Computed values

Formula & System & Method & Remark & O K-edge absorption cross section at the 1st of 3 peaks [Mb] & Maximum cross-section σ$_{max}$ of O K-edge absorption peak 2 of 3 [Mb] & O K-edge absorption cross section at the 3rd of 3 peaks [Mb] \\
\hline
InGaZnO$_{4}$ (amorphous, low density, 4.75 g/cm³) & O atom (neighbours Ga at 1.84 Å (which has 4 O), In at 2.08 Å (5 O), In at 2.13 Å (5 O)), defect-free, quenched sample 4, 1 eV broadening, energy scale calibrated to ZnO's measured peak & LAK with a full core hole on r2SCAN geometries & not checked against measurements; a learned potential made the glass & 0.83 & 0.79 & 0.40 \\